Computed values

- AgSnMnTe3 (P2_1/m): GGA-PBEsol bulk elastic modulus 49 GPa
- CaPt3Al2 (P6/mmm): PET-OMat-S (machine-learned potential) bulk elastic modulus 129 GPa
- CdZn4Se3Te2 (Imm2): Stillinger-Weber (force field) bulk elastic modulus 66 GPa
- Cd6Te5Se (Cm): PET-OMat-S (machine-learned potential) bulk elastic modulus 36 GPa
- Zr2IrP (P2_1/m): PET-OMAD-S (machine-learned potential) bulk elastic modulus 163 GPa
- Ti2CSb (P63/mmc): GGA-PBEsol bulk elastic modulus 152 GPa
- Pd8AgZn2 (C2/m): PET-OMAD-S (machine-learned potential) bulk elastic modulus 171 GPa
- Co5Cu (P-6m2): MEAM (force field) bulk elastic modulus 194 GPa
- Au8Ag (I4/mmm): GGA-PBEsol bulk elastic modulus 169 GPa
- Ta3V3CrGa (R3): MACE-MPA-0 (machine-learned potential) bulk elastic modulus 151 GPa
- In5N2P2Sb (I-4m2): PET-OMAD-S (machine-learned potential) bulk elastic modulus 76 GPa
- TaFeGe (P-62m): r²SCAN bulk elastic modulus 235 GPa
- W2Cu5Pt7Ni2 (I-42m): MACE-MPA-0 (machine-learned potential) bulk elastic modulus 224 GPa
- PdAu5InSb (Amm2): MACE-MPA-0 (machine-learned potential) bulk elastic modulus 105 GPa
- In4Al2AsSb5 (C2): MACE-MPA-0 (machine-learned potential) bulk elastic modulus 45 GPa
- Hf2Zr2VN5 (C2/m): GGA-PBEsol bulk elastic modulus 265 GPa
- CaRhP (P2_13): SevenNet-0 (machine-learned potential) bulk elastic modulus 90 GPa
- Sc2ZnO4 spinel: SevenNet-l3i5 (machine-learned potential) bulk elastic modulus 144 GPa
- SrLaAgIn (F-43m): SevenNet-l3i5 (machine-learned potential) bulk elastic modulus 40 GPa
- AlSCl (P3m1): rev-vdW-DF2 bulk elastic modulus 28 GPa
- Pb2Sn2TeS3 (P4/mmm): GGA-PBEsol bulk elastic modulus 57 GPa
- Pd5Te (Cmmm): GGA-PBEsol bulk elastic modulus 179 GPa
- Sr2Cu2HfSe5 (C2/m): GGA-PBEsol bulk elastic modulus 53 GPa
- Sc4AsTe3Se (Cm): r²SCAN bulk elastic modulus 55 GPa
- Ba4Cu8Te3Se5 (Pm): MACE-MPA-0 (machine-learned potential) bulk elastic modulus 49 GPa
- LaOAt (P4/nmm): PET-MAD-S 1.6+D3(BJ) (machine-learned potential) bulk elastic modulus 33 GPa
- BaSrTiSnO6 (F-43m): GGA-PBEsol bulk elastic modulus 168 GPa
- Zr4Rh4SbAs3 (P-43m): GAM bulk elastic modulus 127 GPa
- Zr3Nb2TaGe4 (P2/m): SevenNet-l3i5 (machine-learned potential) bulk elastic modulus 150 GPa
- Au7Ag3 (C2/m): PET-OMat-S (machine-learned potential) bulk elastic modulus 120 GPa
- TaAu5 (P-62m): GGA-PBEsol bulk elastic modulus 197 GPa
- SnGe3Se8 (C2): HSE bulk elastic modulus 16 GPa